First-principles data

With hybrid DFT (HSE06), we obtain for the (11-20) surface of AgCl [R3m] (8.4 Å film) (remark: doubtful: it includes the strain energy of another functional's geometry) an E_surf of 0.2 J m-2.